Calculated properties

1. SiC3 (space group C2): PET-MAD-S 1.6 (machine-learned potential) enthalpy of mixing ΔH<sub>mix</sub> with respect to pure P43212 silicon and P43212 carbon 201.5 meV atom⁻¹